According to r²SCAN, Ir3Ti2Li (space group #123) has an electronic density of states near the Fermi level (within about 0.2 eV) of 0.322 states/eV per atom.
At the rVV10 level, InZn2Mg3 (space group #123) shows an electronic density of states near the Fermi level (within about 0.2 eV) of 0.355 states/eV per atom.
At the LDA level, TiNi5 (space group Cmmm) (-3% uniaxial strain along [001], other dimensions held) shows an electronic density of states near the Fermi level (within about 0.2 eV) of 0.949 states/eV per atom, an energy relative to the unstrained structure of 9.854 meV per atom and a σ_uniaxial (tensile > 0) of -10.67 GPa.
At the r²SCAN+D3(BJ) level, NbMo (space group Cmmm) shows an electronic density of states near the Fermi level (within about 0.2 eV) of 0.590 states/eV per atom, a mean Fermi speed of 7.918 10⁵ m/s, a ħω_p (directional average) of 8.322 eV and a ρ × λ (directional average) of 6.431 10⁻¹⁶ Ω m².
At the LDA (VWN) level, AgPdLu2 (space group #123) (remark: doubtful) shows an electronic density of states near the Fermi level (within about 0.2 eV) of 0.566 states/eV per atom and a mean Fermi speed of 6.580 10⁵ m/s.
According to TM, Ni7Co (space group #225) (on the lattice of CoIr7) has an electronic density of states near the Fermi level (within about 0.2 eV) of 1.778 states/eV per atom, a spin polarization near the Fermi level of -80.96 % and a largest atomic spin magnetic moment of 2.028 μ_B.
According to PBEsol, Al7CuBa2 (space group #115) (remark: doubtful) has an electronic density of states near the Fermi level (within about 0.2 eV) of 0.364 states/eV per atom.
At the r²SCAN level, K2BaPtO4 (space group I-4m2) shows an electronic density of states near the Fermi level (within about 0.2 eV) of 1.360 states/eV per atom.
At the GAM level, CdTaHf (space group #129) shows an electronic density of states near the Fermi level (within about 0.2 eV) of 0.791 states/eV per atom.
According to GFN1-xTB (tight binding), Si2Ge3C (space group #44) (+1% biaxial strain in the (001) plane) has an electronic density of states near the Fermi level (within about 0.2 eV) of 0.027 states/eV per atom, an energy relative to the unstrained structure of 1.555 meV per atom and an average in-plane stress (tensile positive) of 1.294 GPa.
According to HSEsol, Co3PdSi4 (space group R3) has an electronic density of states near the Fermi level (within about 0.2 eV) of 0.313 states/eV per atom.
According to r²SCAN+SOC, ZnMoNb6 (space group #139) has an electronic density of states near the Fermi level (within about 0.2 eV) of 1.056 states/eV per atom.
According to r²SCAN, MgAg3 (space group P63/mmc) has an electronic density of states near the Fermi level (within about 0.2 eV) of 0.253 states/eV per atom.
At the HISS level, ScGe (space group Cmcm) (+4.5% shear strain between [001] and [100]) shows an electronic density of states near the Fermi level (within about 0.2 eV) of 0.367 states/eV per atom, a mean Fermi speed of 6.161 10⁵ m/s, an energy relative to the unstrained structure of 13.19 meV per atom and a shear stress component of 4.997 GPa.
According to HSE06, ordered TiTa2.5Nb0.5 (space group #139) has an electronic density of states near the Fermi level (within about 0.2 eV) of 1.283 states/eV per atom.
According to vdW-DF3-opt2, GaIrGe (space group #216) has an electronic density of states near the Fermi level (within about 0.2 eV) of 0.545 states/eV per atom and a mean Fermi speed of 6.773 10⁵ m/s.
According to vdW-DF2, Cu2La2GeSi (space group #99) has an electronic density of states near the Fermi level (within about 0.2 eV) of 0.524 states/eV per atom.
At the LDA level, Ru2VTa (space group #123) (on the lattice of ZrVRu2) shows an electronic density of states near the Fermi level (within about 0.2 eV) of 1.564 states/eV per atom, a mean Fermi speed of 2.552 10⁵ m/s, a spin polarization near the Fermi level of 47.49 % and a largest atomic spin magnetic moment of 0.890 μ_B.
According to PBEsol, Pt4Hf (space group #87) (on the lattice of VPt4) has an electronic density of states near the Fermi level (within about 0.2 eV) of 0.903 states/eV per atom.
At the rev-vdW-DF2 level, ordered Hf0.8Zr0.2 (space group #87) shows an electronic density of states near the Fermi level (within about 0.2 eV) of 1.457 states/eV per atom.
At the r²SCAN level, RhRu3 (space group #194) shows an electronic density of states near the Fermi level (within about 0.2 eV) of 0.850 states/eV per atom.
At the r²SCAN level, LaCu2Al (space group P63/mmc) shows an electronic density of states near the Fermi level (within about 0.2 eV) of 0.773 states/eV per atom.
At the MS-PBEl level, CuYP (space group #189) (on the lattice of YRuP) shows an electronic density of states near the Fermi level (within about 0.2 eV) of 0.777 states/eV per atom.
According to r²SCAN+rVV10, NiBaSi2 (space group #160) has an electronic density of states near the Fermi level (within about 0.2 eV) of 0.381 states/eV per atom and a mean Fermi speed of 4.357 10⁵ m/s.
At the HSE06 level, D019 SnNi3 (-0.8% biaxial strain in the (0001) plane) shows an electronic density of states near the Fermi level (within about 0.2 eV) of 0.313 states/eV per atom, an energy relative to the unstrained structure of 1.790 meV per atom and an average in-plane stress (tensile positive) of -2.946 GPa.
At the r²SCAN level, W2NbVC2 (space group #6) (on the lattice of TaNbW2C2) shows an electronic density of states near the Fermi level (within about 0.2 eV) of 0.453 states/eV per atom, a ħω_p (directional average) of 4.996 eV and a ρ × λ (directional average) of 10.76 10⁻¹⁶ Ω m².
At the r²SCAN level, Cu2Zr (space group #63) shows an electronic density of states near the Fermi level (within about 0.2 eV) of 0.896 states/eV per atom.
At the PBEsol level, RuMoV2 (space group #225) shows an electronic density of states near the Fermi level (within about 0.2 eV) of 0.490 states/eV per atom, a ħω_p (directional average) of 4.274 eV and a ρ × λ (directional average) of 12.94 10⁻¹⁶ Ω m².
At the HISS level, AlGa4NSb4 (space group #160) shows an electronic density of states near the Fermi level (within about 0.2 eV) of 0.081 states/eV per atom.
At the PBEsol level, PdRhV6 (space group #200) shows an electronic density of states near the Fermi level (within about 0.2 eV) of 1.159 states/eV per atom, a shear modulus (VRH average) of 99.77 GPa, a Hill-averaged Young's modulus of 261.0 GPa, a c11 of 404.6 GPa, a c12 of 137.1 GPa and a c44 of 81.89 GPa.
At the optB88-vdW level, La2ZrScGe2 (space group Immm) shows an electronic density of states near the Fermi level (within about 0.2 eV) of 1.431 states/eV per atom.
At the optB88-vdW level, Cd2Al (space group P-62m) (remark: doubtful) shows an electronic density of states near the Fermi level (within about 0.2 eV) of 0.368 states/eV per atom.